Simulation summary

C12H12S4 (P21/c, No. 14), at 1 GPa by DD-RSH-CAM -> calculated minimum direct energy gap 3.150 eV